First-principles data

AgInTi5Zr (Pmm2, #25) by DFT-PBEsol → DOS within ~0.4 eV of EF 1.166 states/eV per atom, Voigt–Reuss–Hill shear modulus 59.34 GPa, polycrystalline Young's modulus (Hill) 152.8 GPa, highest Γ-point phonon frequency of the simulation cell 299.3 1/cm, Zr6AgIn–Ti6AgIn mixing energy (Pm-3 endmembers as reference) 21.40 meV per atom, ν_VRH 0.287
Mo2PtReS8 (P-6m2, #187) by HSE06+D3(BJ) → DOS within ~0.4 eV of EF 0.293 states/eV per atom, spin polarization around the Fermi energy 30.64 %, maximum spin magnetic moment on a single atom 0.662 μ_B
NbSi4Ti4V (P4/m, #83) by rMS-RPBEl → DOS within ~0.4 eV of EF 0.559 states/eV per atom
BaCdMgPd (Cm, #8) by HSE12s → DOS within ~0.4 eV of EF 0.504 states/eV per atom